the aqueous cleavage of the Si-O bond of Si(OH)3-OHf(OH)3 (a cluster model of a silicate of Hf) by water (helped by H3PO4), 3 further explicit waters, etchant at 1 mol/L, associative path by ωB97M-V/SMD//B3LYP-D4 (remark: this method missed its lab check; in ωB97M-V/SMD it lies below a neighboring minimum, so is no barrier from that side; includes the metal's uptake of water; the metal may hold too few waters; forms with a further bridge, which can be much lower, were left out) → TS3 free energy vs. free reactants (Si-O bond rupture, 25 °C) -5.9 kJ mol⁻¹
Si–N bond-breaking reaction between H₃PO₄ and Si(NH₂)F₂-NHSiH₃ (silicon nitride in the cluster approximation) under aqueous conditions, 3 additional explicit water molecules, 1 M etchant, associative mechanism by r²SCAN-D4/SMD//B3LYP-D4 (remark: this method missed its lab check; in ωB97M-V/SMD it lies below a neighboring minimum, so is no barrier from that side) → free energy of the H-transfer transition state TS3 relative to the isolated reactants at 25 °C -31.3 kJ mol⁻¹, Gibbs free energy change at 25 °C from the separated reactants to transition state 4 (in which 2 H transfers occur) -64.9 kJ mol⁻¹